DFT results

Q: What does r²SCAN+U+rVV10 give for In2MoO6 (P321)?
A: The crystal density is 6.43 g/cc and the formation energy with respect to competing phases is 17 meV atom⁻¹.

Q: What does DFT (r2SCAN) give for the (001) surface of Sr16GaRh7Ta8O48 (I4/m)?
A: The surface energy σ is 1.39 J m-2.

Q: What does DFT (r2SCAN) give for Ca2AuGa5 (Cmcm)?
A: The average volume per atom is 20.3 Å3/atom.

Task: estimate the RPBE result for the (11-1) surface of LaAsO3 (P2_1/m).
Answer: H adsorption energy (RPBE) 0.70 eV

Task: estimate the DFT (r2SCAN) result for the (001) surface of Rb2AgIn7 (P-4m2).
Answer: surface energy σ 0.47 J m-2

Task: estimate the vdW-DF-cx result for the (20-1) surface of HfTa2Te6 (C2/m).
Answer: surface energy σ 0.23 J m-2

Q: What does DFT (r2SCAN) give for Eu3GeO (Imma)?
A: The net magnetization is 4.20 μB/atom.

Q: What does hybrid DFT (HSE06) give for Mg2HgCdS4 (Pmn2_1)?
A: The calculated band gap is 2.72 eV.